Calculated properties

At the r2SCAN level, TaNbPt (Fmmm) (on the lattice of TaNbNi) shows a density of states within about 0.2 eV of the Fermi level of 0.750 states/eV per atom.
At the PET-OMat-S (machine-learned potential) level, BaCrSe₃ (Pm3̄m, cubic) (using the BaMoSe₃ cell parameters) shows a bulk modulus of 44 GPa.
At the LDA level, PbHg3Te4 (I-42m) shows a volume of 36.0 Å³/atom.
According to r2SCAN, PbN3Cl (P21/m) has a theoretical smallest direct gap of 3.263 eV.
At the PBEsol+D3(BJ) level, ordered AlP₀.₅As₀.₅ (Pmn2₁, orthorhombic) (under uniaxial strain of +2.4% in the [010] direction, other dimensions fixed) shows a hole mass (harmonic mean over directions) of 0.355 m_e.
According to EAM (force field), Ta₃Ni (Cmmm, orthorhombic) (at 8 GPa) has a volume of 15.2 Å³/atom.
At the MEAM (force field) level, B2 NiMn (Pm3̄m, cubic) (+2% strain applied along the [001] axis) shows an energy relative to the unstrained cell of -2.230 meV/atom and a uniaxial stress, positive in tension of -3.353 GPa.
According to rev-vdW-DF2, TaPtSe4 (C2/c) has a volume of 22.5 Å³/atom.
At the PBEsol+DMFT level, LiErNiSn (F4̄3m, cubic) (remark: 4f levels left out) shows a theoretical band gap of 0.40 eV.
According to r2SCAN, Ag3Pd3InSb (Imm2) has a lattice constant a of 4.791 Å, a lattice constant b of 4.791 Å, a lattice constant c of 12.23 Å, a density of 10.41 g/cm³, a mean distance to the nearest neighbour of 2.774 Å and a shortest distance from Pd to its first shell of neighbours of 2.749 Å.
At the rev-vdW-DF2 level, SrGe2I6 (C2/m) shows a volume of 39.1 Å³/atom.
At the vdW-DF3-opt1 level, Bi2SbTe3 (P-3m1) (-3% uniaxial strain along [0001]) shows a theoretical band gap of 0.00 eV.
According to HSE06, Ba₄Sn₃O₁₀ (I4/mmm, tetragonal) has a theoretical band gap of 3.09 eV.
At the r2SCAN level, CsInTlBi (R3m, rhombohedral) shows a volume of 41.8 Å³/atom.
At the PBEsol level, LiTiIrSi (F4̄3m, cubic) shows a static permittivity of 29.5.
At the PBEsol level, B2 W₀.₅Mo₀.₅ ((001)-plane biaxial strain: +2%) (remark: without LO-TO splitting) shows a top optical phonon of 180 cm-1.